Simulation summary

- HfMoN2 (hafnium molybdenum nitride) (space group P-6m2): GGA-PBE (remark: without LO-TO splitting) ω_max(Γ) 520 1/cm